Computed values

* MgCu₆Al (space group P6̄m2, no. 187), neutral Cu vacancy (V_{Cu}) (site 1 of 2), 24-atom cell: HSE06 density of electronic states g(E) within roughly 0.4 eV on either side of the Fermi level 0.210 states/eV per atom
* Ru₃PtAl₄ (space group Pmmm, no. 47), Cd-on-Al substitution (Cd_{Al}) (next to 6 Al and 8 Ru), 1 in 16: OFR2 (remark: doubtful: it includes the strain energy of another functional's geometry) substitution energy E_sub 2.9 eV
* Ba2CN2Br2 (space group C2/m), (010) surface, 11.5 Å film: PET-OMat-S (machine-learned potential) surface energy γ 0.3 J/m²
* MgPb₂Sn₃Te₆ (space group C2/m, no. 12): PBEsol modulus of rigidity (Hill average) 26.48 GPa, modulus of elasticity (Hill average) 66.62 GPa, ν (Hill average) 0.258
* Ti₂Nb₂C₃N (space group R3̄m, no. 166), Pb-on-Ti substitution (Pb_{Ti}), 1 in 8: r2SCAN density of electronic states g(E) within roughly 0.4 eV on either side of the Fermi level 0.358 states/eV per atom
* V₈W (space group I4/mmm, no. 139), (101) slab, 8.5 Å film: HSEsol calculated E_gap 0.0 eV
* Rb₂LiAlH₆ (space group P3̄m1, no. 164), neutral interstitial F atom (Fᵢ), 60-atom cell, from the pure elements: HSE06 (remark: doubtful: it includes the strain energy of another functional's geometry) defect formation enthalpy ΔHf -3.2 eV
* VCo₂Pt (space group P4/mmm, no. 123): PBEsol+DMFT highest long-lived on-site d-electron moment in the paramagnetic (PM) phase 0.348 μ_B, largest equal-time local magnetic moment of any d shell 1.897 μ_B